Formula	Symmetry	Case	measured	Method	Remark	Formation energy per atom [eV/atom]
Rh4 Ru1	No. 87	-	-	HSE06	doubtful: it includes the strain energy of another functional's geometry	0.03
Cu1 Sb1 Te1	No. 62	-	-	PBEsol	-	0.00
Fe1 Pt1 Sc2	No. 123	-	-	HSE06	doubtful: it includes the strain energy of another functional's geometry	-0.59
Ge1 La2 S5	No. 55	-	-	r2SCAN+rVV10	-	-1.76
Ca3 Ga3 Ge2 Mn1	No. 189	-	-	MACE-MPA-0 (machine-learned potential)	-	-0.42
CaMgAl	P-62m	-	-	MACE-MPA-0 (machine-learned potential)	doubtful: it relaxed to a cell whose proportions differ from the given one's by over 8%	-0.17
Bi6 S5 Te3	No. 8	-	-	N12	doubtful: it includes the strain energy of another functional's geometry	-0.19
C8 Ge3 Si3	No. 160	-	-	HSE06	doubtful: it includes the strain energy of another functional's geometry	0.33
beta-NaN3	-	-	formation enthalpy = 21.25 kJ/mol, or 0.05506 eV/atom (298 K)	r2SCAN	-	-0.13
Br4 Cl2 Ti1 Tl2	No. 12	-	-	HSE06	-	-1.32
Ba1 Ca3 O12 Ti2 Zr2	No. 160	-	-	PBEsol	-	-3.26
Zr10Ga6N	P-31m	-	-	r2SCAN	-	-0.80
Cd1 Mg4 O6 Zn1	No. 6	-	-	PBEsol	-	-2.25
In1 Na1 Se2	No. 166	-	-	PBEsol+D3	doubtful: it includes the strain energy of another functional's geometry	-0.86
Ba1 Cu1 Ir4 Sb3 Sr1	No. 24	-	-	PBEsol	-	-0.38
TaNbN	Cm	-	-	r2SCAN	-	-1.07
RhPt2B	Pmmn	-	-	SG4	doubtful: it includes the strain energy of another functional's geometry	-0.19
Co3 Cr1 Rh5	No. 44	-	-	r2SCAN	doubtful: the cells may be in different spin or electronic states, so their differences needn't come from the stated change	0.06
C1 I2 Y2	No. 166	-	-	r2SCAN+D3(BJ)	-	-1.39
Bi1 Ga1 Sb2 Se6	No. 8	-	-	rVV10	-	-0.31
Hf2 S3 Se3 V1	No. 8	isolated sheet, layer number N = 1	-	r2SCAN+D3(BJ)	doubtful: it includes the strain energy of another functional's geometry	-1.34
Ca2 Cu2 Si1	No. 15	-	-	vdW-DF2	doubtful: it includes the strain energy of another functional's geometry	-0.34
As2 Au5 Sn1	No. 71	-	-	r2SCAN	-	0.13
Mg3HgTe3Se	R3m	-	-	mBEEF	-	-0.90